Computed values

Q: What does HSE06 hybrid DFT give for Li3Nb4O7F in P63mc?
A: The net moment is 0.00 μB per atom.

Q: What does r2SCAN meta-GGA give for Ca<sub>3</sub>Cu<sub>2</sub>Sb<sub>4</sub>Zn<sub>2</sub> in P-3m1, No. 164?
A: The net moment is 0.00 μB per atom.

Q: What does r2SCAN meta-GGA give for Co<sub>2</sub>MnNiSb<sub>3</sub>V<sub>2</sub> in Imm2, No. 44?
A: The net moment is 0.67 μB per atom.

Task: estimate the r2SCAN meta-GGA result for α-MnS in Fm-3m.
Answer: net moment 0.00 μB per atom

Task: estimate the r2SCAN meta-GGA result for Fe2CoNi in Pmmm.
Answer: net moment 2.16 μB per atom

Q: What does r2SCAN meta-GGA give for B<sub>4</sub>V in Pnnm, No. 58?
A: The net moment is 0.00 μB per atom.

Task: estimate the r2SCAN+rVV10 result for ZnIr2Se4 in Fd-3m.
Answer: net moment 0.00 μB per atom

Task: estimate the r2SCAN+rVV10 result for Cs2AlRe(CN)6 in Fm-3m.
Answer: net moment 0.00 μB per atom

Q: What does r2SCAN meta-GGA give for F<sub>6</sub>In<sub>2</sub>Th in P-62m, No. 189?
A: The net moment is 0.00 μB per atom.

Q: What does DFT (PBEsol) give for Ru<sub>2</sub>ThZr in Fm-3m, No. 225?
A: The net moment is 0.00 μB per atom.

Task: estimate the r2SCAN meta-GGA result for ZnSeS2 in Ama2.
Answer: net moment 0.00 μB per atom

Task: estimate the r2SCAN meta-GGA result for Cu<sub>2</sub>In<sub>9</sub>N<sub>6</sub>O<sub>2</sub> in I-4m2, No. 119.
Answer: net moment 0.00 μB per atom

Q: What does r2SCAN meta-GGA give for O<sub>7</sub>V<sub>6</sub> in R-3, No. 148?
A: The net moment is 0.00 μB per atom.

Task: estimate the r2SCAN+rVV10 result for BrLuO in P4/nmm, No. 129.
Answer: net moment 0.00 μB per atom

Q: What does r2SCAN meta-GGA give for AsK<sub>3</sub>Ta<sub>2</sub> in Cmcm, No. 63?
A: The net moment is 0.00 μB per atom.

Task: estimate the r2SCAN+rVV10 result for SSeW in P-6, No. 174.
Answer: net moment 0.00 μB per atom

Task: estimate the r2SCAN meta-GGA result for Cs<sub>2</sub>Pt in P6<sub>3</sub>/mmc, No. 194.
Answer: net moment 0.00 μB per atom

Q: What does r2SCAN meta-GGA give for B<sub>4</sub>ScTi in Pmmm, No. 47?
A: The net moment is 0.00 μB per atom.

Q: What does r2SCAN+rVV10 give for In<sub>2</sub>STe<sub>4</sub> in P-1, No. 2?
A: The net moment is 0.00 μB per atom.

Task: estimate the r2SCAN meta-GGA result for Lu<sub>2</sub>O<sub>4</sub> in P-3m1, No. 164.
Answer: net moment 0.00 μB per atom

Q: What does HSE06 hybrid DFT give for FNb<sub>3</sub>O<sub>7</sub> in Pmmn, No. 59?
A: The net moment is 0.00 μB per atom.

Task: estimate the r2SCAN meta-GGA result for YSiI in P-3m1.
Answer: net moment 0.00 μB per atom

Task: estimate the r2SCAN+rVV10 result for AgCdHg<sub>2</sub>LiTe<sub>4</sub> in P-42m, No. 111.
Answer: net moment 0.00 μB per atom

Task: estimate the r2SCAN meta-GGA result for AsFe<sub>4</sub>Te<sub>3</sub> in P-43m, No. 215.
Answer: net moment 0.00 μB per atom